Simulation summary

PET-MAD-S 1.6 (machine-learned potential) run on zinc blende GaSb finished: K_0 = 49 GPa [experimental value: bulk modulus = 57.8 GPa (zincblende)]
WC run on CGaNb2 MAX phase (remark: doubtful: it includes the strain energy of another functional's geometry) finished: formation energy = -0.62 eV per atom